DFT results

Cl/Ge(001)-(2×1), reaction P(SiH3)3(g) + Cl* → P(SiH3)2* + SiH3Cl(g) (exchange with a surface group; the two bonds swap partners) at a surface Ge atom, 2.56 nm² surface cell by HSE06-D3(BJ)//r2SCAN+rVV10 (remark: not checked against measurements) -> surface reaction barrier from the adsorbed reactant, E<sub>act</sub> 0.49 eV, ΔE‡ measured from the infinitely separated reactants -0.03 eV, barrier for the back reaction of the adsorbed products 0.65 eV